{"formula": "m-HfO2", "case": "W-H pair (W_Hf–H_i), charge +1, spin 1, about C1 symmetry, nucleus: Hf with 7 O at 2.04 to 2.25 Å, 3.36 Å from the atom with the most spin, the higher in isotropic coupling's size of 2 such", "xc": "HSE", "remark": "hardly checked against measurements for such a metal; the isotropic part lacks core polarization", "isotropic hyperfine coupling constant of ¹⁷⁷Hf [MHz]": 9.45, "¹⁷⁷Hf dipolar HFC A_dip (A∥ = A_iso + 2A_dip) [MHz]": 0.34}
{"formula": "ordered Hf0.5Zr0.5O2", "sg": "Pc, no. 7", "case": "Ga-Y pair (Ga_Hf–Y_Zr), polar orthorhombic phase, Hf and Zr in alternate (001) planes, charge -1, spin 1/2, about C1 symmetry, nucleus: Hf with 7 O at 2.03 to 2.28 Å, 4.58 Å from the atom with the most spin", "xc": "HSE", "remark": "this charge is never the stable one; the isotropic part lacks core polarization", "isotropic hyperfine coupling constant of ¹⁷⁷Hf [MHz]": 3.96, "¹⁷⁷Hf dipolar HFC A_dip (A∥ = A_iso + 2A_dip) [MHz]": 1.07}